DFT results

Compound & Space group & Theory & Volume [Å^3/atom] \\
\hline
rhombohedral BHS & No. 160 & vdW-DF3-opt2 & 12.5 \\
rhombohedral CsO$_8$Ta$_3$ & No. 167 & HSE06 hybrid DFT & 19.4 \\